{"compound": "Y4SnGeN", "space_group": "Cmcm", "method": "r²SCAN", "states at the Fermi level per eV per atom of its element (Y 4d)": 1.08, "states at the Fermi level per eV per atom of its element (Sn 5s)": 0.009, "states at the Fermi level per eV per atom of its element (Sn 5p)": 0.12, "states at the Fermi level per eV per atom of its element (Ge 4s)": 0.009, "states at the Fermi level per eV per atom of its element (Ge 4p)": 0.12, "states at the Fermi level per eV per atom of its element (N 2p)": 0.072}
{"compound": "tetragonal AgNi4La2Ge3", "space_group": "P-4m2", "method": "r²SCAN", "states at the Fermi level per eV per atom of its element (La 5d)": 0.69, "states at the Fermi level per eV per atom of its element (La 4f)": 0.087, "states at the Fermi level per eV per atom of its element (Ni 3d)": 0.72, "states at the Fermi level per eV per atom of its element (Ag 4d)": 0.097, "states at the Fermi level per eV per atom of its element (Ge 4s)": 0.044, "states at the Fermi level per eV per atom of its element (Ge 4p)": 0.53}
{"compound": "hexagonal SnGa3Ag3", "space_group": "P63/mmc", "method": "r²SCAN", "states at the Fermi level per eV per atom of its element (Ag 4d)": 0.063, "states at the Fermi level per eV per atom of its element (Ga 4s)": 0.10, "states at the Fermi level per eV per atom of its element (Ga 4p)": 0.45, "states at the Fermi level per eV per atom of its element (Sn 5s)": 0.11, "states at the Fermi level per eV per atom of its element (Sn 5p)": 0.61}
{"compound": "cubic In2Y6C", "space_group": "Fm-3m", "method": "r²SCAN", "states at the Fermi level per eV per atom of its element (Y 4d)": 0.75, "states at the Fermi level per eV per atom of its element (In 5s)": 0.002, "states at the Fermi level per eV per atom of its element (In 5p)": 0.064, "states at the Fermi level per eV per atom of its element (C 2p)": 0.016}